Computed values

At the LDA level, monoclinic NiCuSe2S2 in P2/m (remark: doubtful: it includes the strain energy of another functional's geometry) shows a heat of formation of -0.3 eV/atom.
According to MACE-MPA-0 (machine-learned potential), monoclinic W3GeSi5 in C2 has a heat of formation of -0.2 eV/atom.
According to LDA, rhombohedral HgZrS3 in R-3c has a heat of formation of -1.1 eV/atom.
According to PET-OMat-S (machine-learned potential), rhombohedral ordered In0.8Al0.2P0.6As0.4 in R3m has a heat of formation of -0.3 eV/atom.